Calculated properties

crystal; space group; system; method; remark; result
TiCuGe; P-62m; -; PET-MAD-S 1.6 (machine-learned potential); -; cell volume per atom 14 Å^3/atom
trigonal NaLi2YP2 (sodium lithium yttrium phosphide); P-3m1; -; TASK; -; directionally averaged hole effective mass (harmonic mean) 0.362 m₀
monoclinic CuCl3 (copper chloride); C2/m; -1.2% uniaxial strain along [001]; PBEsol+D3(BJ); -; highest spin moment of any atom 0.646 μB
tetragonal Ta-V-Cu compound Ta2VCu; P4_2/mmc; -; r2SCAN+D3(BJ); -; "density of states within about 0.4 eV of the Fermi energy 0.957 states/eV per atom; spin polarisation in the vicinity of the Fermi level 15.80 %; highest spin moment of any atom 0.909 μB"
cubic Cr-Mn-Ni compound CrMn2Ni; Fm-3m; -; optPBE-vdW; doubtful; formation energy from the elements 0.0 eV per atom
tetragonal Ti-Ta-Ru-Al compound TiTaRuAl5; P4/mmm; -; GGA-PBEsol; -; "stiffness matrix element C33 230.8 GPa; stiffness matrix element C44 90.19 GPa; ν (Hill average) 0.285"
rhombohedral LaLuFe2O6 (lanthanum lutetium iron oxide); R32; -; r²SCAN; doubtful: the gap is so narrow that the bands may be crossed or inverted; calculated bandgap energy 0.0 eV
tetragonal BaSr3Ti4O12 (barium strontium titanium oxide); P4/mmm; -; GGA-PBEsol; without LO-TO splitting; highest optical phonon frequency at Γ 768 1/cm